{"compound": "ordered Ta0.5Nb0.5P", "space_group": "P-6m2, No. 187", "method": "DFT (PBE)", "bulk modulus B [GPa]": 193}
{"compound": "LiCo2Sn", "space_group": "Fm-3m", "method": "BLYP", "remark": "without LO-TO splitting", "highest Γ-point phonon frequency [cm⁻¹]": 376}
{"compound": "Fe3Co2Pd intermetallic", "space_group": "P4/mmm, No. 123", "method": "DFT (PBEsol)", "magnetic moment per atom [μB per atom]": 2.04}
{"compound": "GaAlNP", "space_group": "P3m1", "method": "PBE+D3", "cell volume per atom [A^3/atom]": 15.9}
{"compound": "AsGa3N4", "space_group": "P3m1", "system": "on the lattice of InGa3N4", "method": "GFN1-xTB (tight binding)", "lowest Γ-point phonon frequency excluding acoustic modes (imaginary reported as negative) [cm⁻¹]": -123.9}
{"compound": "magnesium titanium hafnium oxide (Mg2TiHfO6)", "space_group": "R3, No. 146", "method": "DFT (PBEsol)", "cell volume per atom [A^3/atom]": 10.8}
{"compound": "Heusler Co2MnSi", "system": "at p = 5 GPa", "experiment": "Co2MnSi (Heusler, Fm-3m) at ambient pressure: a = 5.645 Å", "method": "DFT (PBEsol)", "lattice parameter a [Å]": 5.524, "calculated density [g cm⁻³]": 7.918, "mean NN distance [Å]": 2.392, "shortest Mn nearest-neighbour distance [Å]": 2.392, "longest Mn bond length in the first coordination shell [Å]": 2.392, "relative volume change [%]": -1.934}
{"compound": "Zr3CN2", "space_group": "P-3m1, No. 164", "system": "uniaxial [1-100] strain of +2.25%", "method": "AM05", "computed E_gap [eV]": 0.00}